Mg3Li2Si2 (No. 160); derived from AFQMC on cohesion (with the RPA's size correction); correlation contribution to the cohesive energy: 1.19 eV per atom
AlCuSeS (No. 25); derived from AFQMC on cohesion (with the RPA's size correction); correlation contribution to the cohesive energy: 1.68 eV per atom
PbO (No. 129); derived from AFQMC on cohesion (with the RPA's size correction); correlation contribution to the cohesive energy: 2.34 eV per atom
AlAsO4 (I-4); derived from AFQMC on cohesion (with the RPA's size correction); correlation contribution to the cohesive energy: 2.01 eV per atom
BeCa2N2 (No. 139); derived from AFQMC on cohesion (with the RPA's size correction); correlation contribution to the cohesive energy: 1.76 eV per atom
AlZn2AgTe4 (No. 121); derived from AFQMC on cohesion (with the RPA's size correction); correlation contribution to the cohesive energy: 1.29 eV per atom
Be2BaN2 (No. 140); derived from AFQMC on cohesion (with the RPA's size correction); correlation contribution to the cohesive energy: 1.74 eV per atom
CdLiNaO2 (No. 156); derived from AFQMC on cohesion (with the RPA's size correction); correlation contribution to the cohesive energy: 1.53 eV per atom
Na3AsS4 (I-43m); derived from AFQMC on cohesion (with the RPA's size correction); correlation contribution to the cohesive energy: 1.42 eV per atom
CdLi4O3 (No. 166); derived from AFQMC on cohesion (with the RPA's size correction); correlation contribution to the cohesive energy: 1.41 eV per atom
CdLiSb (No. 186); derived from AFQMC on cohesion (with the RPA's size correction); correlation contribution to the cohesive energy: 1.19 eV per atom
ZnHgTeS (No. 160); derived from AFQMC on cohesion (with the RPA's size correction); correlation contribution to the cohesive energy: 1.17 eV per atom
chalcopyrite InCuS2 (No. 122); derived from AFQMC on cohesion (with the RPA's size correction); correlation contribution to the cohesive energy: 1.70 eV per atom
CaGeN2 (I-42d); derived from AFQMC on cohesion (with the RPA's size correction); correlation contribution to the cohesive energy: 2.19 eV per atom
chalcopyrite GaCuS2 (No. 122); derived from AFQMC on cohesion (with the RPA's size correction); correlation contribution to the cohesive energy: 1.74 eV per atom
half-Heusler MgLiSb; derived from AFQMC on cohesion (with the RPA's size correction); correlation contribution to the cohesive energy: 1.18 eV per atom